Compound  Space group  Case  Theory  Remark  Result
Ba3Pt4Zn7  P-1  neutral Zn-on-Pt antisite (7-fold site), 28-atom cell, from the pure elements  BEEF-vdW  doubtful: it includes the strain energy of another functional's geometry  formation enthalpy 1.44 eV
Ti2VSe6  C2/m  sheet, 1 layer  rVV10  -  total magnetic moment per atom 0.14 μB/atom
In2Ga2Se3S  Fmm2  -  DFT-HSE06  -  calculated energy gap 0.29 eV
magnesium cadmium platinum silicide MgCdPt3Si  R3m  -  DFT-r2SCAN  -  E_mix (ref. Mg2Pt3Si and Cd2Pt3Si, both R-3m) -7.713 meV per atom